one Mg atom adsorbed on O-covered TiN(111) (1 ML O at the positions of the next N plane), prior to any reaction with the substrate by RPBE (remark: the same calculation in r2SCAN+rVV10 missed its lab check; an idealized termination) → binding energy against the free atom (positive if bound) 2.04 eV
single Ta adatom on bare rutile TiO2(110), prior to any reaction with the substrate by r²SCAN+rVV10 (remark: this method missed its lab check; rests on an intact structure that is metastable against reacting with the surface; depends on the slab's thickness) → binding energy against the free atom (positive if bound) 5.50 eV